Crystal	System	Functional	Remark	(+/0) CTL below the CBM [eV]	(0/−) CTL below the CBM [eV]	(+/0) CTL above the VBM [eV]	(0/−) CTL above the VBM [eV]
substitutional N at the O site in amorphous InGaZnO4 quenched at 3 K/ps	on O site, pre-defect bond distances to Ga/Zn/In = 1.87/2.06/2.12 Å	DD-PBE0	a learned potential made the glass; not checked against measurements, and a related check on crystals missed; a single hole may be bound too weakly; one site in one model	1.36	1.59	2.06	1.83